Simulation summary

optB86b-vdW run on Cd3 S2 Se2 Sn1 in Pmm2, #25 finished: density of states within about 0.2 eV of the Fermi level = 0.138 states/eV per atom
OFR2 run on Fe5 In4 Mn1 in P4/mmm, #123 finished: density of states within about 0.2 eV of the Fermi level = 0.982 states/eV per atom, spin polarisation near the Fermi level = -47.32 %, largest spin moment on one atom = 2.247 μB